Simulation summary

## LuCoAl4 (Cmcm)
LDA results
DOS within ~0.4 eV of EF: 0.381 states/eV per atom

## AgGaSe₃Zn (Cm), +0.5% [010] uniaxial strain
HSE06 results
calculated smallest valence-to-conduction band gap at the same k-point: 1.095 eV
E(ε) − E(0): 0.119 meV per atom
applied uniaxial stress (σ > 0 for tension): 0.312 GPa

## Co2PtPdNi4 (Pmm2)
PBEsol results
magnetization M: 0.87 Bohr magnetons per atom

## Ba₃Hf₂Se₇ (I4/mmm)
PET-OMat-S (machine-learned potential) results
lowest ω_opt(Γ) (< 0 if imaginary): 14.90 cm-1

## C₂MnW (P6₃/mmc)
r2SCAN results
remark: doubtful: a missing or small moment may come from starting with too little spin, or none
DOS within ~0.2 eV of EF: 0.448 states/eV per atom
shear modulus (VRH average): 277.4 GPa
Young's modulus (Voigt–Reuss–Hill average): 665.8 GPa
elastic stiffness c11: 682.5 GPa
elastic stiffness c12: 168.2 GPa
elastic stiffness c13: 194.9 GPa

## CuInO₆Sn₂ (R3), ε = +2% along [112̄0], all other strain components zero
PBEsol results
E(ε) − E(0): 3.762 meV per atom
applied uniaxial stress (σ > 0 for tension): 5.144 GPa

## FeRe₅ (Cmmm), with the lattice vectors of Mn₅Fe
PET-OMat-S (machine-learned potential) results
shear modulus (VRH average): 323.0 GPa
Young's modulus (Voigt–Reuss–Hill average): 870.5 GPa
Poisson's ratio νH in the Hill approximation: 0.347
longitudinal sound speed in the polycrystalline material: 7.558 km s⁻¹
aggregate shear-wave velocity VS: 3.654 km s⁻¹
Debye temperature derived from elastic moduli: 545.0 K

## CaIrMg₂ (Cmcm)
r2SCAN results
formation enthalpy: -0.39 eV/atom

## C₄H₅ClN₂O₄ (P2₁/c), 6 GPa
r2SCAN+D3(BJ) results
remark: doubtful
directional harmonic mean hole mass ⟨1/mh*⟩⁻¹: 4.754 m₀

## La₇O₁₂Y (Pm), +1.6% equibiaxial strain in (001)
PBEsol results
E(ε) − E(0): 4.731 meV per atom
mean in-plane stress σ∥ (positive = tensile): 3.203 GPa

## CrHf₄N₄V (Cm)
PBEsol results
V/N: 12.1 Å³/atom

## BaCa₃Sr₂ (P4/mmm)
PBEsol results
V/N: 46.9 Å³/atom

## Cu4Ni2SiGeO10 (Cm), +2.25% uniaxial strain along [001]
r2SCAN results
V/N: 11.5 Å³/atom

## C2H3N (P21/c), at 1.5 GPa
HSE06+D3(BJ) results
lowest ω_opt(Γ) (< 0 if imaginary): 89.54 cm-1

## Al₆Nb (C2/m)
r2SCAN results
V/N: 16.3 Å³/atom

## trinickel aluminide (Cmmm)
PBEsol results
aggregate shear-wave velocity VS: 3.152 km s⁻¹
Debye temperature derived from elastic moduli: 473.8 K
expt.: Ni3Al (Pm-3m): Debye temperature = 438 K (from elastic constants, Leibfried method)